Simulation summary

Within transition-state theory on HSE06-D3(BJ)//r²SCAN+rVV10, the reaction O-H* + Ru(chd)(CO)3 → O-Ru(CO)3(chd·H)* (Ru(chd)(CO)3 = tricarbonyl(1,3-cyclohexadiene)ruthenium) at a full inhibitor layer of acetic acid (bound by AcOH + OH* → C2H3O2* + H2O; 0.7 per nm²) on methylated amorphous SiO2 (a model of SiOCH), with 2.8 Si-CH3 and 1.4 OH per nm² (1.45 nm² cell, gas at 10 Pa) (remark: not checked against measurements; a higher saddle may lie on the way; an unconfirmed saddle; one patch of a glass that a learned potential made; the product can fall back, so it assumes a further step that takes 1 s; the slab may have a lower form; with estimated vibrations) is found to have a log10 of the net rate per site in s⁻¹, ignoring competing reactions (150 °C) of -40.4, a log10 of the net rate per site in s⁻¹, ignoring competing reactions (250 °C) of -35.7 and a log10 of the net rate per site in s⁻¹, ignoring competing reactions (350 °C) of -32.5. A Ga atom (bonded to 5 O; 3.93 Å from the defect) at an O vacancy (charge +2; the missing O was bonded to 3 In and 1 Ga; nearest metals Ga at 2.2 Å, In at 2.2 Å, In at 2.3 Å, In at 2.6 Å and Ga at 3.4 Å) in amorphous-phase InGaZnO₄ was studied in r2SCAN meta-GGA (remark: such values missed their lab check; a learned potential made the glass), where its quadrupole coupling C_Q of ⁷¹Ga equals 7.9 MHz and its field-gradient asymmetry η equals 0.30.